Simulation summary

amorphous SiO2 with 4.1 OH per nm², band of the rock of CH3 bonded to C (mixed with the rock of CH3 bonded to N; the lower in wavenumber of 2 such; one mode per cell) at the reacting site after the step O-H* + (O)2Hf(NEtMe)2* → (O)3Hf(NEtMe)* + HNEtMe (earlier: Hf(NEtMe)4 binds at O-H and loses NEtMe as HNEtMe, then the grafted group loses NEtMe as HNEtMe to another O-H), 1.5 nm² cell; r2SCAN+rVV10 (remark: one small patch, and a learned potential made the glass; the product may have lower forms); share of the named motion in the band 34 %